TiTeSe (space group P3m1) was studied in r2SCAN meta-GGA, where its flat-surface solar absorptance equals 57 % and its visible light transmission (VLT) at 200 nm film thickness equals 0.0 %.

Within r2SCAN meta-GGA, BaSn2Bi (space group P4/mmm) is found to have a flat-surface solar absorptance of 23 %, a plasmonic figure of merit −ε′/ε″ at 800 nm of 0.83, a power reflection coefficient at 800 nm of 78 %, a visible light transmission (VLT) at 10 nm film thickness of 25 % and a polarization-dependent reflectance difference (800 nm) of 1 points.

Zr3Si2 (space group P4/mbm) was studied in r2SCAN meta-GGA, where its flat-surface solar absorptance equals 47 %, its plasmonic figure of merit −ε′/ε″ at 633 nm equals 0.00, its power reflection coefficient at 633 nm equals 51 %, its polarization-dependent reflectance difference (633 nm) equals 2 points and its ratio of the second-largest to the largest principal plasma energy equals 0.88.

Within r2SCAN+rVV10, Li2Hg3PbBi4 (space group P4/mmm) is found to have a flat-surface solar absorptance of 12 %, a plasmonic figure of merit −ε′/ε″ at 633 nm of 2.94, a power reflection coefficient at 633 nm of 90 %, a visible light transmission (VLT) at 10 nm film thickness of 26 %, a polarization-dependent reflectance difference (633 nm) of 4 points and a ratio of the second-largest to the largest principal plasma energy of 1.

TiIrSn (space group F-43m) was studied in r2SCAN meta-GGA, where its flat-surface solar absorptance equals 52 %, its plasmonic figure of merit −ε′/ε″ at 633 nm equals 0.00, its power reflection coefficient at 633 nm equals 56 %, its visible light transmission (VLT) at 10 nm film thickness equals 15 %, its polarization-dependent reflectance difference (633 nm) equals 0 points and its ratio of the second-largest to the largest principal plasma energy equals 1.

Nb3B5 (space group P-62m) was studied in r2SCAN meta-GGA, where its flat-surface solar absorptance equals 46 %, its plasmonic figure of merit −ε′/ε″ at 633 nm equals 0.00 and its power reflection coefficient at 633 nm equals 53 %.

IrGaGe (space group F-43m) was studied in r2SCAN meta-GGA, where its flat-surface solar absorptance equals 31 %, its plasmonic figure of merit −ε′/ε″ at 800 nm equals 1.85, its power reflection coefficient at 800 nm equals 83 % and its visible light transmission (VLT) at 10 nm film thickness equals 37 %.

TiRh7 (space group Fm-3m) was studied in r2SCAN meta-GGA, where its flat-surface solar absorptance equals 22 %, its plasmonic figure of merit −ε′/ε″ at 800 nm equals 0.70, its power reflection coefficient at 800 nm equals 79 % and its visible light transmission (VLT) at 10 nm film thickness equals 11 %.

Within r2SCAN meta-GGA, SrZnAl (space group Pnma) is found to have a flat-surface solar absorptance of 42 %, a plasmonic figure of merit −ε′/ε″ at 300 nm of 0.97, a power reflection coefficient at 300 nm of 60 % and a visible light transmission (VLT) at 10 nm film thickness of 21 %.

LiMgPt (space group F-43m) was studied in r2SCAN meta-GGA, where its flat-surface solar absorptance equals 39 %, its plasmonic figure of merit −ε′/ε″ at 800 nm equals 0.24, its power reflection coefficient at 800 nm equals 56 %, its visible light transmission (VLT) at 10 nm film thickness equals 26 %, its polarization-dependent reflectance difference (800 nm) equals 0 points and its ratio of the second-largest to the largest principal plasma energy equals 1.

CsK3Au3 (space group P6_3/m) was studied in r2SCAN meta-GGA, where its flat-surface solar absorptance equals 71 %, its visible light transmission (VLT) at 200 nm film thickness equals 0.0 % and its ratio of the second-largest to the largest principal plasma energy equals 0.35.

Within r2SCAN+rVV10, PtBi2 (space group Fm-3m) is found to have a flat-surface solar absorptance of 35 %.

NbW2B4 (space group Immm) was studied in r2SCAN meta-GGA, where its flat-surface solar absorptance equals 30 %, its plasmonic figure of merit −ε′/ε″ at 633 nm equals 0.58, its power reflection coefficient at 633 nm equals 70 %, its polarization-dependent reflectance difference (633 nm) equals 4 points and its ratio of the second-largest to the largest principal plasma energy equals 1.

Within r2SCAN meta-GGA, ThAl3 (space group P6_3/mmc) is found to have a flat-surface solar absorptance of 34 %, a plasmonic figure of merit −ε′/ε″ at 800 nm of 0.14, a power reflection coefficient at 800 nm of 67 % and a visible light transmission (VLT) at 10 nm film thickness of 15 %.

Within r2SCAN meta-GGA, LiPtSb (space group F-43m) is found to have a flat-surface solar absorptance of 23 %, a plasmonic figure of merit −ε′/ε″ at 633 nm of 3.37, a power reflection coefficient at 633 nm of 86 % and a visible light transmission (VLT) at 10 nm film thickness of 62 %.

Within r2SCAN meta-GGA, Mg3Pd (space group Fm-3m) is found to have a flat-surface solar absorptance of 26 %, a plasmonic figure of merit −ε′/ε″ at 633 nm of 0.00, a power reflection coefficient at 633 nm of 41 %, a visible light transmission (VLT) at 10 nm film thickness of 23 %, a polarization-dependent reflectance difference (633 nm) of 0 points and a ratio of the second-largest to the largest principal plasma energy of 1.

Within r2SCAN meta-GGA, YPtIn2 (space group Cmcm) is found to have a flat-surface solar absorptance of 44 %, a plasmonic figure of merit −ε′/ε″ at 633 nm of 0.08, a power reflection coefficient at 633 nm of 57 %, a visible light transmission (VLT) at 10 nm film thickness of 24 %, a polarization-dependent reflectance difference (633 nm) of 4 points and an avg. imaginary dielectric constant from band-to-band transitions (800–2500 nm) of 26.8.

ScAlTe (space group P4/nmm) was studied in r2SCAN+rVV10, where its flat-surface solar absorptance equals 48 % and its plasmonic figure of merit −ε′/ε″ at 800 nm equals 0.00.

Na5Hg3 (space group P6_3/mcm) was studied in r2SCAN meta-GGA, where its flat-surface solar absorptance equals 22 %, its plasmonic figure of merit −ε′/ε″ at 633 nm equals 1.76, its power reflection coefficient at 633 nm equals 78 %, its visible light transmission (VLT) at 10 nm film thickness equals 47 %, its polarization-dependent reflectance difference (633 nm) equals 10 points and its ratio of the second-largest to the largest principal plasma energy equals 0.74.

LuNiGa2 (space group Cmcm) was studied in r2SCAN meta-GGA, where its flat-surface solar absorptance equals 44 %, its plasmonic figure of merit −ε′/ε″ at 633 nm equals 0.12, its power reflection coefficient at 633 nm equals 60 %, its visible light transmission (VLT) at 10 nm film thickness equals 24 %, its polarization-dependent reflectance difference (633 nm) equals 7 points and its ratio of the second-largest to the largest principal plasma energy equals 0.79.

Within r2SCAN meta-GGA, CaGaN (space group P4/nmm) is found to have a flat-surface solar absorptance of 53 %, a plasmonic figure of merit −ε′/ε″ at 633 nm of 0.00, a power reflection coefficient at 633 nm of 49 %, a visible light transmission (VLT) at 10 nm film thickness of 61 %, a polarization-dependent reflectance difference (633 nm) of 23 points and a ratio of the second-largest to the largest principal plasma energy of 1.

BiSb (space group R-3m) was studied in r2SCAN meta-GGA, where its flat-surface solar absorptance equals 34 %, its plasmonic figure of merit −ε′/ε″ at 250 nm equals 0.90, its power reflection coefficient at 250 nm equals 55 %, its visible light transmission (VLT) at 10 nm film thickness equals 10 %, its polarization-dependent reflectance difference (250 nm) equals 2 points and its ratio of the second-largest to the largest principal plasma energy equals 1.

Within r2SCAN+rVV10, KTh2Se6 (space group I4/mmm) is found to have a flat-surface solar absorptance of 56 %, a plasmonic figure of merit −ε′/ε″ at 633 nm of 0.00, a power reflection coefficient at 633 nm of 42 %, a visible light transmission (VLT) at 200 nm film thickness of 1 % and a polarization-dependent reflectance difference (633 nm) of 25 points.

AgGe2SbTe4 (space group P4/mmm) was studied in r2SCAN+rVV10, where its flat-surface solar absorptance equals 23 %, its plasmonic figure of merit −ε′/ε″ at 633 nm equals 1.02, its power reflection coefficient at 633 nm equals 79 %, its visible light transmission (VLT) at 10 nm film thickness equals 16 %, its polarization-dependent reflectance difference (633 nm) equals 1 points and its avg. imaginary dielectric constant from band-to-band transitions (800–2500 nm) equals 93.4.

RhIrO4 (space group P2_1/c) was studied in r2SCAN meta-GGA, where its flat-surface solar absorptance equals 62 % and its visible light transmission (VLT) at 200 nm film thickness equals 3 %.

Li3NbPd2 (space group P4/mmm) was studied in r2SCAN meta-GGA, where its flat-surface solar absorptance equals 31 %, its plasmonic figure of merit −ε′/ε″ at 633 nm equals 0.89, its power reflection coefficient at 633 nm equals 65 %, its visible light transmission (VLT) at 10 nm film thickness equals 37 %, its polarization-dependent reflectance difference (633 nm) equals 8 points and its ratio of the second-largest to the largest principal plasma energy equals 1.

LiMg2In3 (space group Pmma) was studied in r2SCAN meta-GGA, where its flat-surface solar absorptance equals 16 %, its plasmonic figure of merit −ε′/ε″ at 250 nm equals 3.50, its power reflection coefficient at 250 nm equals 82 %, its visible light transmission (VLT) at 10 nm film thickness equals 19 % and its polarization-dependent reflectance difference (250 nm) equals 3 points.

Within r2SCAN meta-GGA, TaNbS6 (space group Pm) is found to have a flat-surface solar absorptance of 56 %, a plasmonic figure of merit −ε′/ε″ at 633 nm of 0.00, a power reflection coefficient at 633 nm of 44 % and a visible light transmission (VLT) at 10 nm film thickness of 58 %.

YGa2 (space group P6/mmm) was studied in r2SCAN meta-GGA, where its flat-surface solar absorptance equals 50 %, its plasmonic figure of merit −ε′/ε″ at 555 nm equals 0.00, its power reflection coefficient at 555 nm equals 48 %, its visible light transmission (VLT) at 10 nm film thickness equals 26 % and its polarization-dependent reflectance difference (555 nm) equals 3 points.

Cu4HgTe4 (space group Immm) was studied in r2SCAN+rVV10, where its flat-surface solar absorptance equals 52 %, its plasmonic figure of merit −ε′/ε″ at 633 nm equals 0.00 and its power reflection coefficient at 633 nm equals 38 %.

Within r2SCAN meta-GGA, Ca3Zn2 (space group P4/mbm) is found to have a flat-surface solar absorptance of 23 %, a plasmonic figure of merit −ε′/ε″ at 633 nm of 1.57, a power reflection coefficient at 633 nm of 76 % and a visible light transmission (VLT) at 10 nm film thickness of 48 %.

Within r2SCAN meta-GGA, LiNiIn2 (space group Fm-3m) is found to have a flat-surface solar absorptance of 37 %, a plasmonic figure of merit −ε′/ε″ at 633 nm of 0.00 and a power reflection coefficient at 633 nm of 56 %.